With ωB97M-V/SMD//B3LYP-D4, we obtain for the Si–H cleavage reaction of SiF3-H with NH2O⁻ in water (3 added explicit waters, c(etchant) = 1 mol/L, along the associative path) (remark: this method missed its lab check) a Gibbs free energy barrier at 25 °C (largest rise from the reactants or any preceding minimum, including off-path minima) of 49.8 kJ mol⁻¹ and a log10(k_Eyring/s⁻¹) per bond at 25 °C with 1 mol/L etchant of 4.1. Calculations on the aqueous cleavage of the Si-C bond of Si(OSiH3)2(OH)-CH3 (a cluster model of a low-k organosilicate) by HF with H3O⁺ (3 further explicit waters, etchant at 1 mol/L, its parts already together, an alternative to the lowest path found, associative path) with ωB97M-V/C-PCM//B3LYP-D4 (remark: this method missed its lab check) yield an overall free-energy barrier ΔG‡ (25 °C, largest climb from the reactants or any earlier minimum) of 175.9 kJ mol⁻¹. Calculations on the aqueous cleavage of the Si-C bond of SiF3-C(SiH3)3 (a cluster model of SiC or SiCO) by F⁻ (3 further explicit waters, etchant at 1 mol/L, associative path) with LC-ωPBE-D3(BJ)/SMD//B3LYP-D4 (remark: this method missed its lab check; rough, as its top isn't a saddle) yield an overall free-energy barrier ΔG‡ (25 °C, largest climb from the reactants or any earlier minimum) of 104.5 kJ mol⁻¹ and a log10(k_Eyring/s⁻¹) per bond at 25 °C with 1 mol/L etchant of -5.5. Calculations on In-O bond breaking by OH⁻(aq) in In2O3 modeled as an In(OH)2(H2O)-OIn(OH)2(H2O) cluster (3 more waters included explicitly, 1 mol dm⁻³ etchant, proceeds by hydrolysis) with PBE0-D3(BJ)/SMD//B3LYP-D4 (remark: this method missed its lab check; the metal has fewer neighbors than in many solids, so may react far more easily than its film; the metal may hold too few waters; ωB97M-V's barriers on metals are below measured ones; forms with a further bridge, which can be much lower, were left out) yield an overall free-energy barrier ΔG‡ (25 °C, largest climb from the reactants or any earlier minimum) of 18.9 kJ mol⁻¹ and a log10(k_Eyring/s⁻¹) per bond at 25 °C with 1 mol/L etchant of 9.5. With ωB97M-V/C-PCM//B3LYP-D4, we obtain for H3PO4-mediated Si–N bond hydrolysis in SiF3–NHSi(CH3)3 (SiCN cluster model) in water (plus 3 explicit H2O, etchant conc. 1 M, proceeding associatively on a path other than the lowest found) (remark: this method missed its lab check; ωB97M-V's Si-N barriers are far below those from measured etch rates) an overall free-energy barrier ΔG‡ (25 °C, largest climb from the reactants or any earlier minimum) of 69.8 kJ mol⁻¹. With LC-ωPBE-D3(BJ)/SMD//B3LYP-D4, we obtain for aqueous-phase rupture of the Ti–O linkage in Ti(OH)3-OTi(OH)3, a cluster mimicking TiO2, by HF2⁻ in the presence of NH4⁺ (via initial addition of the incoming ligand to the metal, 1 M etchant as a preformed complex, 3 added explicit waters) (remark: this method missed its lab check; B3LYP-D4 and ωB97M-V disagree, so the saddle may be misplaced; the metal has fewer neighbors than in many solids, so may react far more easily than its film; the metal may hold too few waters; ωB97M-V's barriers on metals are below measured ones; forms with a further bridge, which can be much lower, were left out) an overall free-energy barrier ΔG‡ (25 °C, largest climb from the reactants or any earlier minimum) of 44.5 kJ mol⁻¹ and a log₁₀(k_TST/s⁻¹) per bond (25 °C, [preassociated etchant] = 1 M) of 5.0. Calculations on the aqueous cleavage of the Si-Br bond of SiH2(SiH3)-Br (a cluster model of silicon after a halogen's etch) by HF2⁻ (3 further explicit waters, etchant at 1 mol/L, associative path) with ωB97M-V/SMD//B3LYP-D4 (remark: this method missed its lab check; rough, as its top isn't a saddle) yield an overall free-energy barrier ΔG‡ (25 °C, largest climb from the reactants or any earlier minimum) of 25.9 kJ mol⁻¹, a log10(k_Eyring/s⁻¹) per bond at 25 °C with 1 mol/L etchant of 8.3 and a common logarithm of the per-bond second-order rate constant k_2 in L mol⁻¹ s⁻¹ (Eyring theory, 25 °C, infinite dilution) of 8.3. With LC-ωPBE-D3(BJ)/SMD//B3LYP-D4, we obtain for HF-mediated Si–O bond scission in the SiGe model cluster SiH(GeH3)2-OH in water (3 added explicit waters, c(etchant) = 1 mol/L, along the associative path) (remark: this method missed its lab check) an overall free-energy barrier ΔG‡ (25 °C, largest climb from the reactants or any earlier minimum) of 60.3 kJ mol⁻¹ and a log10(k_Eyring/s⁻¹) per bond at 25 °C with 1 mol/L etchant of 2.2.